{"compound": "ZrSnS3Te", "space_group": "#3", "system": "superlattice, 2/2 stacking", "method": "r²SCAN", "atomic volume [Å^3/atom]": 33.0}